At the SCAN+rVV10 level, Al3As2Sb (P3m1) shows a volume per atom of 24.8 Å^3/atom. At the LDA level, LaAlSeS (Pm) (+1.6% biaxial strain in (001), no Poisson relaxation) shows a ΔE vs. the undeformed cell of 5.916 meV per atom and a direction-averaged in-plane stress σip (positive for tension) of 2.543 GPa. At the LDA level, MoNi2Al (P63/mmc) shows a density of states N(E) averaged over approximately EF ± 0.2 eV of 0.920 states/eV per atom. According to HSE03, TiHfSb (I4/mmm) has a volume per atom of 20.6 Å^3/atom. At the PBEsol+DMFT level, ZnV2O4 (Fd-3m) (remark: not the ground state) shows a long-time d-shell moment in the paramagnet (maximum over sites) of 1.914 μ_B and a largest instantaneous d-shell moment m_inst of 2.134 μ_B. At the DSH level, Cd2MnI5Cl (Cm) (+3% [100] uniaxial strain) shows a calculated band-gap energy of 3.95 eV. According to r2SCAN, Ag4Al3 (Immm) (+2% biaxial strain parallel to (001)) has a longest Ag bond length in the first coordination shell of 3.035 Å and a lattice strain perpendicular to the (001) planes of -1.440 %. At the r2SCAN+D3(BJ)-ATM level, Sc2MgO4 (R3m) shows a volume per atom of 12.1 Å^3/atom.